DFT results

We ran GGA-PBEsol on In1 O1 Y3 [Pm-3m] and found that its density of states within about 0.4 eV of the Fermi level is 0.606 states/eV per atom.
When S1 Se1 Te2 Zn4 [R3m] is calculated with PET-OMat-S (machine-learned potential) (remark: without LO-TO splitting), the highest zone-center phonon is 287 cm-1.
We ran PET-OMat-S (machine-learned potential) on MgGeS2 [R-3m] and found that its bulk modulus is 66 GPa.
When MgNbSb [P4/nmm] is calculated with r²SCAN, the resistivity times mean free path, ρλ (along c) is 54.16 10⁻¹⁶ Ω m².